We ran DFT (r2SCAN) on Ta5Si in Cmmm and found that its volume per atom is 17.2 Å^3/atom. When Cr1 N2 in P-6m2 is calculated with DFT (r2SCAN), the lowest ω_opt(Γ) (< 0 if imaginary) is 633.7 cm^-1. We ran hybrid DFT (HSE06) on Ga1 O6 Y3 in Cmc2_1 (external pressure of 12 GPa) and found that its volume per atom is 12.3 Å^3/atom. We ran hybrid DFT (HSE06) on Cd2 S2 Te3 Zn3 in R3m (external pressure of 1 GPa) and found that its calculated band-gap energy is 0.96 eV. We ran SevenNet-0 (machine-learned potential) on Au2 Ca1 Mg1 Sn1 in I-4m2 (at the lattice parameters of SrMgAu2Sn) (remark: without LO-TO splitting) and found that its highest Γ-point phonon frequency is 186 cm^-1. We ran DFT (r2SCAN) on Cd1 Mg2 O3 in P3m1 and found that its average high-frequency dielectric constant is 3.556 and its polarization-averaged long-wavelength refractive index is 1.886. We ran DFT (PBEsol) on Ag3 Cd2 in Immm (uniaxial [001] strain of -4.5%, laterally clamped) (remark: without LO-TO splitting) and found that its highest Γ-point phonon frequency is 166 cm^-1. When As1 Cd1 In1 S1 in R3m is calculated with hybrid DFT (HSE06), the calculated lowest direct bandgap is 0.899 eV and the m_h* (harmonic average over directions) is 0.152 m_e.